Simulation summary

GeIrPtSi (space group Pm) by LAK (remark: doubtful: it includes the strain energy of another functional's geometry) -> E_form -0.58 eV atom⁻¹
SrMn4InO7 (space group Cmc21) by PBE+U -> total magnetic moment per atom 0.04 Bohr magnetons per atom